{"formula": "gaseous HN3", "case": "name: hydrazoic acid", "xc": "ωB97X-D3(BJ)", "shortest N–N bond distance [Å]": 1.120, "largest bonded N–N distance [Å]": 1.237, "N–H bond length [Å]": 1.018}
{"formula": "gaseous Htriaz⁻", "case": "doublet, anion of: 1,3-diisopropyltriazene", "xc": "ωB97X-D3(BJ)", "remark": "more diffuse functions might bind the anion more; the ion is at best metastable", "shortest N–N bond distance [Å]": 1.341, "largest bonded N–N distance [Å]": 1.434, "N–H bond length [Å]": 1.023}